Computed values

| crystal | space group | method | remark | result |
|---|---|---|---|---|
| RbBrF₂ | No. 166 | DFT-PBEsol | - | hole effective mass (harmonic mean over directions) 2.726 m₀; elastic stiffness c11 20.75 GPa; elastic stiffness c12 11.39 GPa; elastic stiffness c13 12.81 GPa; elastic stiffness c33 22.63 GPa |
| ZnNa₂SiSe₄ | No. 82 | SCAN+rVV10 | - | hole effective mass (harmonic mean over directions) 0.556 m₀ |
| AgAl2O3Br | Cm | DFT-HSE06 | doubtful | hole effective mass (harmonic mean over directions) 0.611 m₀ |
| Li₂SiF₆ (lithium hexafluorosilicate) | No. 162 | DFT (LDA) | doubtful | hole effective mass (harmonic mean over directions) 6.205 m₀ |
| Ga₅PAs₄ | No. 82 | HLE17 | - | hole effective mass (harmonic mean over directions) 0.126 m₀ |
| SnPbAg₂Cl₆ | No. 146 | LDA (VWN) | doubtful | hole effective mass (harmonic mean over directions) 1.532 m₀ |
| AlGaScN₃ | No. 107 | DFT-r2SCAN | - | hole effective mass (harmonic mean over directions) 0.361 m₀ |
| InYO₂S | No. 99 | DFT-r2SCAN | doubtful | hole effective mass (harmonic mean over directions) 0.758 m₀ |
| Al₂Ga₂N₃P | No. 35 | DFT-r2SCAN | doubtful | hole effective mass (harmonic mean over directions) 0.542 m₀ |
| AlIn₂P₂As | No. 119 | DFT-PBEsol | - | hole effective mass (harmonic mean over directions) 0.158 m₀; isotropic shear modulus μ (Hill approximation) 33.54 GPa; Young's modulus (Voigt–Reuss–Hill average) 86.59 GPa; elastic stiffness c11 122.8 GPa; elastic stiffness c12 32.13 GPa |
| K2NaTa3O9 | P-3m1 | DFT-r2SCAN | doubtful | hole effective mass (harmonic mean over directions) 1.517 m₀ |
| AuScCa₂O₆ | No. 225 | DFT-HSE06 | doubtful | hole effective mass (harmonic mean over directions) 2.142 m₀ |
| Ba3Lu4O9 | R32 | DFT-PBEsol | - | hole effective mass (harmonic mean over directions) 0.955 m₀; isotropic shear modulus μ (Hill approximation) 56.04 GPa; Young's modulus (Voigt–Reuss–Hill average) 145.0 GPa; elastic stiffness c11 205.2 GPa; elastic stiffness c12 87.59 GPa |
| BaSrCaS3 | C2/m | HISS | - | hole effective mass (harmonic mean over directions) 0.559 m₀; isotropic shear modulus μ (Hill approximation) 32.78 GPa; Young's modulus (Voigt–Reuss–Hill average) 81.44 GPa; highest Gamma-point phonon wavenumber of the calculated cell 293.5 1/cm; Ba₂CaS₃–Sr₂CaS₃ mixing energy (P3̄m1 endmembers as reference) 14.63 meV atom⁻¹; polycrystalline Poisson's ratio ν (Hill average) 0.242 |
| Cd₂LiNaI₆ | No. 8 | r2SCAN+D3(BJ) | doubtful | hole effective mass (harmonic mean over directions) 0.741 m₀ |
| InSc₆N₇ | No. 148 | r2SCAN+rVV10 | - | hole effective mass (harmonic mean over directions) 0.452 m₀ |
| Ag3TeF | R3 | DFT-PBEsol | - | hole effective mass (harmonic mean over directions) 0.455 m₀; isotropic shear modulus μ (Hill approximation) 12.03 GPa; Young's modulus (Voigt–Reuss–Hill average) 33.05 GPa; elastic stiffness c11 86.73 GPa; elastic stiffness c12 62.16 GPa |
| Sc₂Cl₂I₃Br | No. 1 | r2SCAN+D3(BJ) | - | hole effective mass (harmonic mean over directions) 0.989 m₀; highest Gamma-point phonon wavenumber of the calculated cell 311.5 1/cm; ScClI₂–ScClBr₂ mixing energy (C2/m endmembers as reference) 2.873 meV atom⁻¹ |
| CaBiSbTiO6 | R3 | PBEsol+U | - | hole effective mass (harmonic mean over directions) 3.020 m₀ |
| Zn₂CdMg₂S₅ | No. 119 | OFR2 | - | hole effective mass (harmonic mean over directions) 0.600 m₀ |
| SrCaSe4 | P2/c | SCAN+rVV10 | - | hole effective mass (harmonic mean over directions) 0.533 m₀ |
| Y₂TeH₄ | No. 166 | WC | - | hole effective mass (harmonic mean over directions) 0.117 m₀ |
| SrAl2TeSe3 | Aem2 | DFT-PBEsol | - | hole effective mass (harmonic mean over directions) 0.657 m₀; isotropic shear modulus μ (Hill approximation) 18.67 GPa; Young's modulus (Voigt–Reuss–Hill average) 46.77 GPa; highest Gamma-point phonon wavenumber of the calculated cell 417.6 1/cm; SrAl₂Te₄–SrAl₂Se₄ mixing energy (P4/nbm endmembers as reference) 15.25 meV atom⁻¹; polycrystalline Poisson's ratio ν (Hill average) 0.252 |
| Zn₃MnSe₄ | No. 111 | HISS | - | hole effective mass (harmonic mean over directions) 0.406 m₀; largest local magnetic moment (spin contribution) 4.574 Bohr magnetons |
| Ba₂HFCl₂ | No. 115 | r2SCAN+rVV10 | doubtful | hole effective mass (harmonic mean over directions) 3.588 m₀ |
| Zn₂AgK₃Se₄ | No. 8 | DFT-r2SCAN | doubtful | hole effective mass (harmonic mean over directions) 5.088 m₀ |
| Te₂As₂Se | No. 166 | rev-vdW-DF2 | doubtful: the gap is so narrow that the bands may be inverted | hole effective mass (harmonic mean over directions) 0.167 m₀ |
| LiLaSe2 | R-3m | PBEsol+D3 | - | hole effective mass (harmonic mean over directions) 0.694 m₀ |
| HgZn₂BeTe₄ | No. 111 | DFT-r2SCAN | - | hole effective mass (harmonic mean over directions) 0.211 m₀ |
| ZrHfN₂Se | No. 12 | DFT-r2SCAN | - | hole effective mass (harmonic mean over directions) 0.426 m₀; highest Gamma-point phonon wavenumber of the calculated cell 681.3 1/cm; Hf₂N₂Se–Zr₂N₂Se mixing energy (P3̄m1 endmembers as reference) 0.277 meV atom⁻¹ |
| GaAlO₂Cl₂ | No. 25 | r2SCAN+rVV10 | doubtful | hole effective mass (harmonic mean over directions) 1.947 m₀ |
| pyrochlore lutetium hafnate | - | r2SCAN+D3(BJ)-ATM | doubtful | hole effective mass (harmonic mean over directions) 0.783 m₀ |